{"formula": "MnPd5", "sg": "P-62m", "xc": "LDA (VWN)", "remark": "not the ground state", "magnetization M [Bohr magnetons per atom]": 0.81}
{"formula": "CsGaTe2", "sg": "P-1", "xc": "hybrid DFT (HSE06)", "electron effective mass m* [m₀]": 0.51}
{"formula": "3R-NbSe2", "sg": "R3m", "case": "+0.5% biaxial strain in the (0001) plane", "xc": "BEEF-vdW", "electronic density of states near the Fermi level (within about 0.2 eV) [states/eV per atom]": 0.985, "average electron speed at the Fermi level [10⁵ m/s]": 2.109, "elastic strain energy [meV per atom]": 0.536, "mean in-plane stress σ_∥ (positive = tensile) [GPa]": 0.832}
{"formula": "V4InGeN2", "sg": "P-6m2", "xc": "HISS", "calculated E_g [eV]": 0.00}
{"formula": "scandium niobate", "sg": "C2/c", "xc": "DFT (PBEsol)", "Debye temperature derived from elastic moduli [K]": 495.6}
{"formula": "SrPtCuZn", "sg": "R3m", "case": "+1.6% uniaxial strain along [1-100]", "xc": "DFT (r2SCAN)", "a-axis lattice constant [Å]": 4.385, "c [Å]": 15.74, "crystallographic density D_x [g cm⁻³]": 7.919, "nearest-neighbor distance averaged over all atoms [Å]": 2.635, "min. Sr–1NN distance [Å]": 2.949, "longest Sr–neighbour distance in the first coordination sphere [Å]": 3.743}
{"formula": "CuAu-type NiPt", "xc": "HSEsol", "lowest optical phonon frequency at Γ (imaginary shown as negative) [cm-1]": 174.0}
{"formula": "Zn6Te5S", "sg": "Cm", "case": "+1% biaxial strain in the (001) plane", "xc": "rVV10", "lowest optical phonon frequency at Γ (imaginary shown as negative) [cm-1]": 27.71}